- gaseous NbF5(NHMe2)⁻, doublet, anion of: (dimethylamine)pentafluoroniobium: ωB97X-D3(BJ) max. bond angle F-Nb-N 179 °